Computed values

Task: estimate the r2SCAN result for CuRh2O6 in Pmn2_1.
Answer: magnetization M 0.0 Bohr magnetons per atom

Q: What does r2SCAN give for Fe2CrAl in Fm-3m?
A: The magnetization M is 0.0 Bohr magnetons per atom.
Experimentally, Fe2CrAl (Fm-3m) has a saturation moment per atom of 0.417 μB (L21, 4.2 K).